r2SCAN predicts that tetragonal TiNbPd6 (#123) has a DOS at the Fermi level of 0.77 per eV per atom.

r2SCAN+rVV10 gives monoclinic SrSb3 (#12) an average Bader volume per Sr atom of 20.9 Å³ and an average Bader volume per Sb atom of 35.9 Å³.

r2SCAN+rVV10 predicts that orthorhombic La5In2Se2 (#64) has a NN In–In separation of 2.88 Å and a dNN(La–Se) of 3.05 Å.

r2SCAN gives rhombohedral Ba2Pt6GaSi (#166) a volume of 21.4 Å³ per atom.

r2SCAN+rVV10 predicts that triclinic NaC10NF14 (#2) has a C24 of -2.5 GPa, a C25 of 0.0 GPa, a C26 of -2.5 GPa, a C34 of 0.2 GPa, a C35 of -3.5 GPa and a C36 of -3.7 GPa.

r2SCAN gives CaZn2As2 (P-3m1) a heat of formation of -0.81 eV per atom.

r2SCAN predicts that orthorhombic Mg4RhPd2 (#65) has an ε2^inter(0.5 eV) of 48, an ε2^inter(0.75 eV) of 60, an ε2^inter(1 eV) of 44, an ε2^inter(1.25 eV) of 24, an ε2^inter(1.5 eV) of 17 and an ε2^inter(2 eV) of 12.

r2SCAN predicts that orthorhombic YAu4Ge2 (#65) has a bare plasma frequency ωpl of 5.75 eV, a root-mean-square Fermi velocity of 9.64 ×10⁵ m/s, a ρ0λ product of 14.7 ×10⁻¹⁶ Ω m², a minimum plasma energy ħω_p of 5.57 eV, a max. plasma freq. of 5.98 eV and a ρ × λ (best axis) of 13.5 ×10⁻¹⁶ Ω m².